Compound; Symmetry; Theory; Remark; Enthalpy of formation [eV/atom]
Sr2MgCu; P4mm, No. 99; PET-OMAD-S (machine-learned potential); -; 0.07
ordered Ga0.8Al0.2P; I-4m2, No. 119; AM05; -; -0.43
Al5P2As3; Cm; WC; doubtful: it includes the strain energy of another functional's geometry; -0.52
Ca2Co3Pt; R-3m, No. 166; LDA; doubtful; -0.24
ZnTi5; P-6m2, No. 187; PET-MAD-S 1.6 (machine-learned potential); -; 0.00
W2IrRh; Cmmm, No. 65; LDA; -; -0.26
In2SnTe; I-42d, No. 122; PBEsol; -; -0.10
TbZnSn2; P4/nmm, No. 129; PBEsol; -; -0.53